First-principles data

1. O_i near the a-ZrO2/a-Al2O3 interface, interface 1, 5.3 Å into a-ZrO2, charge +2: bonded to 1 O + 2 Zr, charge -2: bonded to 3 Zr: HSE06 hybrid DFT (remark: one site in one model; the defect moves or rebonds away from this site) net spin magnetic moment in charge state +2 0.00 Bohr magnetons, distance from the O atom to its nearest bonded neighbour, O, charge state +2 1.421 Å, partial charge of the oxygen atom from intrinsic atomic orbitals, charge state +2 -0.48 e